Computed values

CaIrAl (#57); r2SCAN; lightness (L*) 77; redness (a*) -1; b* (CIELAB color) 4; C*ab 4
C14H8Mn2MoN12 (P-1); r²SCAN+rVV10; electron density-of-states effective mass 3.4 m₀; effective density of states for electrons at room temperature 1.6e+20 per cm³; spacing of the two lowest conduction bands in the spin channel of the CBM 0.10 eV; effective mass of holes 11 m₀; hole density-of-states effective mass 8.9 m₀; 300 K effective density of valence-band states NV 6.7e+20 per cm³
C13H20N2O5 (#15); r²SCAN+rVV10; E(VB) − E(VB−1) 0.00 eV
Y3Pd2Ag3 (P-62m); r2SCAN; density of electronic states at εF 0.69 per eV per atom
La3Mg2Ga (#65); r2SCAN; width of the energy range where the principal components of Re ε differ in sign 0.00 eV; mean imaginary dielectric constant ε₂ due to interband transitions at wavelengths of 800 to 2500 nm 36
BiInS2 (#11); HSE06; theoretical minimum direct band gap 0.25 eV; theoretical Eg^SOC 0.00 eV
NiRh3Ga2 (#123); r2SCAN; nickel 3d occupation number per atom 8.6; occupied Ni 3d band centre relative to EF -2.27 eV; rhodium 4d occupation number per atom 8.4; occupied Rh 4d band centre relative to EF -2.89 eV; gallium 4s occupation number per atom 1.0; occupied Ga 4s band centre relative to EF -7.90 eV
Ta2Nb3Au (#123); r2SCAN; ratio of absorption cross-section to particle volume for a small sphere suspended in water at wavelengths of 400 to 700 nm 15 μm²/μm³; ratio of absorption cross-section to particle volume for a small sphere suspended in water at wavelengths of 700 to 1350 nm 3.9 μm²/μm³